| compound | space group | functional | remark | result |
|---|---|---|---|---|
| CrPTe3 | No. 12 | r2SCAN+rVV10 | the magnetic order is undecided | net spin moment 0.0 μB/atom |
| CaGe3Se4 | No. 6 | a photodiode's simulation (drift-diffusion, with HSE06's gap and carriers and r2SCAN+rVV10's spectrum) | - | photodiode 3 dB bandwidth 8.89 GHz; efficiency-bandwidth product 8.89 GHz; photocurrent density at saturation 1869.5 A/cm²; quantum efficiency at a wavelength of 980 nm 100 % |
| Suzuki-type Na6MgCl8 | - | Slack's formula on r2SCAN's elastic constants | - | phonon thermal conductivity at T = 300 K (Slack model) 2.06 W/(m K) |
| Pd3Tl2Sb | No. 63 | r2SCAN, intrinsic part, bands filled at 300 K | - | unconventional spin Hall conductivity (r²SCAN, spin polarisation along the spin flow) 377 ħ/e S/cm; intrinsic spin Hall conductivity calculated with r²SCAN 298 ħ/e S/cm |